Calculated properties

DFT-HSE06 run on Cu4SiGeSe6 (Cm) finished: average nearest-neighbor distance around Si (CN = 4) = 2.304 Å, average nearest-neighbor distance around Ge (CN = 4) = 2.397 Å
DFT-r2SCAN run on coesite (SiO2) finished: average nearest-neighbor distance around Si (CN = 4) = 1.615 Å
DFT-r2SCAN run on ordered Mg2Si0.75Ge0.25O4 (Pm) finished: average nearest-neighbor distance around Si (CN = 4) = 1.642 Å, average nearest-neighbor distance around Ge (CN = 4) = 1.758 Å
DFT-PBEsol run on AgSi2As3 (Cc) finished: average nearest-neighbor distance around Si (CN = 4) = 2.388 Å
DFT-HSE06 run on ordered ZnSiP1.5Sb0.5 (C2) finished: average nearest-neighbor distance around Si (CN = 4) = 2.337 Å
DFT-r2SCAN run on ordered Ni2AlSi2.5Ge0.5 (P1) finished: average nearest-neighbor distance around Si (CN = 4) = 2.392 Å
DFT-r2SCAN run on ordered BeSi0.25Ge0.75P0.5Sb0.5As (P1) finished: average nearest-neighbor distance around Si (CN = 4) = 2.410 Å
HSE06+D3 run on ordered Si0.25Ge0.75S (C2) finished: average nearest-neighbor distance around Si (CN = 4) = 2.277 Å, average nearest-neighbor distance around Ge (CN = 4) = 2.345 Å